Calculations on a surface O atom (bonded to H and Zr, and to Hf of the adsorbate; 0.9 Å above the adsorbate-free surface's top heavy atom) beside intact adsorbed HfBr4 on hydroxylated m-ZrO$_{2}$($\bar{1}$11) slab with 4.5 bridge-bonded OH per nm² of surface (adsorption density 0.75 nm⁻²) with r²SCAN+rVV10 (remark: a bond of the surface opens) yield a bond distance R(O–H) of 0.96 Å, a bond distance R(O–Zr) of 2.17 Å and an O–Hf bond length to the adsorbate of 2.09 Å.

Calculations on a 4-atom Ag cluster on α-cristobalite SiO2(101) with 2.4 OSiMe3 and 2.4 OH per nm² (lowest form found, unreacted with the surface) with r²SCAN+rVV10 (remark: this method missed its lab check; may include a change of the surface itself; an atom lies within the surface; the flat form isn't level) yield a formation energy per metal atom (reference: bulk metal) of 1.54 eV, a cohesive energy per atom of the adsorbed cluster, including its bonding to the surface, vs. free atoms (positive = bound) of 1.63 eV and an energy required to break up into separate 2- and 2-atom clusters on the surface of 0.80 eV.

Calculations on an O atom (bonded to 2 In and 2 Zn at 2.00 to 2.10 Å) in In-Ga-Zn oxide (amorphous, 5:1:6 metal atomic ratio) (defect-free, melt-quenched sample 5) with r²SCAN with semicore states (remark: such values missed their lab check; a learned potential made the glass) yield a ¹⁷O quadrupole coupling C_Q (eQV_zz/h) of 3.05 MHz.

Calculations on the aqueous cleavage of the Si-P bond of SiH2(OH)-PH2 (a cluster model of phosphorus-doped silicon) by HF with H3O⁺ (3 further explicit waters, etchant at 1 mol/L, its parts already together, associative path) with ωB97M-V/SMD//B3LYP-D4 (remark: this method missed its lab check) yield a Gibbs energy of activation at 25 °C taken as the largest increase from the reactants or any preceding minimum of 52.4 kJ mol⁻¹ and a log10 of the Eyring rate constant per bond (s⁻¹) at 25 °C and 1 M preassociated etchant of 3.6.

With r²SCAN+rVV10//rev-vdW-DF2, we obtain for COOH on CH$_{2}$CHCHCH$_{2}$/Mo(110) at a precoverage of 1.8 CH$_{2}$CHCHCH$_{2}$/nm² (in-plane cell area 1.12 nm²) (remark: the same calculation in rev-vdW-DF2 missed its lab check on clean surfaces; the layer has a lower arrangement that the search missed) a formation energy relative to H$_{2}$O(g), CH$_{4}$(g) and H$_{2}$(g) of 0.57 eV and a change in E$_{ads}$ with respect to the pristine surface (positive = less strongly bound) of -0.03 eV.

Calculations on the 17 O atoms (those within 4 Å of the defect) at an O vacancy holding two H (charge 0; as two H on metals; the missing O was bonded to 1 In and 3 Zn; nearest metals Zn at 1.8 Å, In at 1.9 Å, Zn at 2.0 Å, Zn at 3.2 Å and Zn at 3.2 Å) in low-density a-InGaZnO$_{4}$ model with ρ = 4.75 g·cm⁻³ with r2SCAN (remark: not checked against measurements; a learned potential made the glass; includes a lasting rearrangement of the glass) yield an average initial-state O 1s core-level binding energy shift relative to the same atoms in the defect-free structure of 0.11 eV.

With HSE06, we obtain for Rh on Hf's site in HfZrO4 (Pc) (polar orthorhombic phase, Hf and Zr in alternate (001) planes, charge +1, spin 1, about C1 symmetry, nucleus: O with 1 Rh at 1.96 Å and 2 Zr at 2.06 to 2.21 Å, 1.96 Å from the atom with the most spin) an isotropic part of the ¹⁷O hyperfine tensor of -6.20 MHz, an anisotropic ¹⁷O hyperfine coupling constant b (A∥ = a + 2b) of -4.86 MHz, a nuclear quadrupole coupling constant of ¹⁷O of -7.52 MHz, an asymmetry of the EFG tensor of 0.50, a site spin magnetisation (Voronoi-cell integration) of 0.041 electrons and a site-projected net spin of s character (PAW sphere) of 0.002 electrons.

With PBEsol on r²SCAN+rVV10 geometries, we obtain for Y/P co-substituted anatase TiO$_{2}$ with 1 Y and 1 P on the Ti sublattice per 16 f.u. (most favorable arrangement found, cell and ions relaxed, space group Pm, axes referred to ideal anatase, a ≤ b) (remark: not checked against measurements) an average Born effective charge of P along the a axis of 3.72 e, an avg. P Born effective charge (BEC, bb component) of 4.76 e, a mean Born effective charge Z*$_{cc}$ of P of 4.60 e, an average Born effective charge of O along the a axis of -3.19 e, an avg. O Born effective charge (BEC, bb component) of -2.85 e and a mean Born effective charge Z*$_{cc}$ of O of -2.59 e.

Calculations on substitutional silver (Ag$_{\mathrm{Al}}$) in Al (Fm$\bar{3}$m) with PBEsol on r²SCAN geometries (remark: not checked against measurements) yield a dissolution energy of Ag, referenced to bulk Ag of -0.04 eV.

With HSE06//r²SCAN+rVV10, we obtain for the fluorinated (110) face of rutile-phase GeO$_{2}$ carrying 5.6 terminal and 5.6 bridging fluorine atoms per square nanometer, after exchange of 1.9 oxygen atoms per square nanometer for 2 F apiece (surface area of 1.07 nm² per cell) (remark: a rebuilt layer, which a real surface needn't reach; sensitive to the slab's thickness) a vacuum-level shift ΔE$_{vac}$ from the unmodified surface, with the slab-interior potential as reference of 0.09 eV.

With rev-vdW-DF2, we obtain for HCO adsorbed on Al/Cu-terminated η2-CuAl(001) (axes b < c < a) a smallest bond length between C of the adsorbate and Al of the surface of 2.01 Å, a smallest bond length between O of the adsorbate and Al of the surface of 1.87 Å, an intramolecular C–H bond length of the adsorbed species of 1.11 Å and an intramolecular C–O bond length of the adsorbed species of 1.29 Å.

Calculations on the aqueous oxidation of the Si-Si bond of SiH3-SiH3 (a cluster model of silicon) by H2O2 (no further explicit waters, etchant at 1 mol/L, one-step oxidation) with r²SCAN-D4/SMD//B3LYP-D4 (remark: this method missed its lab check) yield a relative Gibbs energy of the pre-reactive complex (25 °C, separated reactants as zero) of 22.8 kJ mol⁻¹, a Gibbs energy of the transition state relative to the separated reactants (2 Si-O bonds form, Si-Si breaks and O-O breaks, 25 °C) of 152.1 kJ mol⁻¹ and a ΔG(separated reactants → product complex) at 25 °C of -477.7 kJ mol⁻¹.